Computed values

crystal; case; method; remark; result
H_i near the interfaces of HfO2 with a SiO2 interlayer on Si(110); 1.7 Å into the amorphous HfO2 from interface 3, the second interface of SiO2 with HfO2, bonded to 1 O at charge +1, bonded to 2 Hf at charge -1, Fermi level at the VBM of Si, against H2 molecules; HSE06; "one site in one model; not checked against measurements"; "formation energy (charge +1) -1.16 eV; formation energy (charge 0) 2.42 eV; formation energy (charge -1) 1.76 eV"
Cl at an interstitial site in amorphous In-Ga-Zn oxide (In:Ga:Zn = 1:1:2 at. ratio); at a site where it rests at charge -1 as a chloride ion, with Cl bonded to Zn at 2.42 Å, Zn at 2.57 Å, Zn at 2.78 Å, In at 2.90 Å, Fermi level at the conduction band minimum, against ½Cl2; r2SCAN; "a learned potential made the glass; not checked against measurements; one site in one model"; formation energy (charge -1) -0.45 eV
Si vacancy (V_Si) near the interface of SiO2 with the polar basal faces of 4H-SiC; 3.8 Å into the 4H-SiC from interface 2, the C face, (000-1), of 4H-SiC against SiO2, at a site bonded to 4 C, Fermi level at the VBM of 4H-SiC, against Si; r2SCAN; "one site in one model; not checked against measurements"; "formation energy (charge -1) 8.51 eV; formation energy (charge -2) 10.56 eV; formation energy (charge -3) 13.12 eV; formation energy (charge -4) 16.19 eV"
Co(0001) with adsorbed COH; -; rev-vdW-DF2; this method missed its lab check; formation energy (against CH4(g), H2O(g) and H2(g)) 1.30 eV
atomic Si adsorbed on Al/Ir-terminated IrAl(110); -; RPBE//rev-vdW-DF2; the same calculation in rev-vdW-DF2 missed its lab check; formation energy (against SiH4(g) and H2(g)) -0.62 eV
O_i in a melt-quenched a-InGaZnO4 model, dT/dt = -270 K/ps during the quench; at a site where it rests at charge 0 as a peroxide ion, with O bonded to Zn at 2.00 Å, In at 2.07 Å, Ga at 2.30 Å, and O bonded to Ga at 1.95 Å, In at 2.31 Å, In at 2.56 Å, Fermi level at the conduction band minimum, against ½O2; HSE06 (relaxed in HSE06); "a learned potential made the glass; not checked against measurements, and a related check on crystals missed; one site in one model"; "formation energy (charge 0) 1.13 eV; formation energy (charge -1) 0.36 eV"
Cu(111) with adsorbed CHC(C)O; -; r²SCAN+rVV10//rev-vdW-DF2; the same calculation in rev-vdW-DF2 missed its lab check; formation energy (against CH4(g), H2O(g) and H2(g)) 7.31 eV
CH2CH surface species on an WSi2(112) slab (tetragonal, Si-terminated); -; r²SCAN+rVV10//rev-vdW-DF2; the same calculation in rev-vdW-DF2 missed its lab check; formation energy (against CH4(g) and H2(g)) 1.79 eV
RhH(CO)3 adsorbed on Rh(111); -; rev-vdW-DF2; this method missed its lab check; formation energy (against Rh(s), CH4(g), H2O(g) and H2(g)) 3.21 eV
Mo(CH2CHCH2)Cp adsorbed on Mo(321); -; r²SCAN+rVV10//rev-vdW-DF2; the same calculation in rev-vdW-DF2 missed its lab check; formation energy (against Mo(s), CH4(g) and H2(g)) 5.51 eV
oxygen vacancy near the SiO2/Si(001) interface; depth 3.1 Å in a-SiO2 from interface 2, site with 2 Si bonds, Fermi level at the Si valence-band maximum, referenced to O2 molecules; r2SCAN; "one site in one model; not checked against measurements"; formation energy (charge 0) 5.68 eV
O-site N in amorphous In-Zn mixed oxide ([In]:[Zn] = 2:1); O site with Zn–O = 1.98 Å and In–O = 2.12, 2.12, 2.59 Å before defect formation, EF = E_CBM, chemical potentials from ½N2 and ½O2; HISS; "a learned potential made the glass; not checked against measurements, and a related check on crystals missed; a single hole may be bound too weakly; one site in one model"; formation energy (charge 0) 4.96 eV